Calculated properties

r2SCAN+rVV10 run on AgSbSe (space group Pnma) finished: effective hole mass parallel to b = 0.13 m_e, c-axis hole effective mass = 0.53 m_e, hole effective mass along a = 0.92 m_e
DFT-r2SCAN run on AgAlSiO4 (space group I-4) finished: valence-band hole effective mass within the ab plane = 4.9 m_e, c-axis hole effective mass = 13 m_e
DFT-r2SCAN run on Ba3CaIrO6 (space group R-3c) finished: valence-band hole effective mass within the ab plane = 5.5 m_e, c-axis hole effective mass = 2.3 m_e
r2SCAN+U run on Cs2CoPd3F12 (space group P-1) finished: mh* along [01−1] = 0.96 m_e, m* of holes at 9° from the normal to (100) = 31 m_e, hole effective mass along a direction 9° from [011] = 36 m_e
r2SCAN+rVV10 run on C10H8CdClN3S (space group P-1) finished: mh* (20° from a) = 4.7 m_e, hole effective mass along a direction 10° from [101] = 8.8 m_e, hole mass 5° off the (010) normal = 31 m_e
DFT-r2SCAN run on HoCrO4F (space group C2/m) finished: mh at 5° to [001] = 3.3 m_e, m* of holes at 5° from the normal to (100) = 12 m_e
r2SCAN+U run on Pb2PaMoO6 (space group C2/m) finished: mh* (14° from a) = 1.4 m_e, effective hole mass parallel to b = 3.7 m_e, valence-band hole effective mass at an angle of 14° to the reciprocal axis c* = 4.7 m_e
r2SCAN+rVV10 run on rubidium calcium chloride (space group I4/mcm) finished: valence-band hole effective mass within the ab plane = 4.5 m_e, c-axis hole effective mass = 2.1 m_e